1. cubic Ba₂CaFeO₆ [No. 225]: r2SCAN+U interband ε_2 at 3 eV 7.9, interband ε_2 at 5 eV 3.6